## BaMnS3 (space group P63/mmc, hexagonal)
GGA-PBE results
computed lowest direct bandgap: 0.10 eV

## KLaCd2S4 (space group R-3m, rhombohedral)
HSE results
computed lowest direct bandgap: 2.85 eV

## CdZnNI (space group Pnma, orthorhombic)
r²SCAN results
computed lowest direct bandgap: 1.83 eV

## K2TiS3 (space group Cmc21, orthorhombic)
GGA-PBE results
computed lowest direct bandgap: 1.18 eV